{"formula": "CuAu-type NiPt", "xc": "LAK", "remark": "doubtful: it includes the strain energy of another functional's geometry", "ΔH_mix from the Fm-3m end members Ni and Pt [meV/atom]": -202.9}